HISS run on V_O–N complex near the a-HfO2/a-InGa3Zn2O8 interface, distance from interface 2 into the amorphous HfO2: 0.1 Å (remark: one site in one model; shallow levels aren't counted; includes a wider rearrangement of the stack; its depth differs with its charge) finished: energetically favored charge state with the Fermi level at the top of the valence band of amorphous InGa3Zn2O8 = 4 e, defect charge state with the Fermi level at the conduction band edge of amorphous InGa3Zn2O8 = -1 e